Within r2SCAN+rVV10, the etch step (*Ge)(*GeH)2GeF + HF(g) → (*GeH)2GeF2 + *GeH (HF breaking the Ge-Ge back bond) on Ge(110) surface with each topmost Ge atom bonded to one H atom (1.36 nm² surface cell) is found to have an equilibrium length of the product's new Ge-F bond of 1.76 Å and an equilibrium length of the product's new Ge-H bond of 1.54 Å.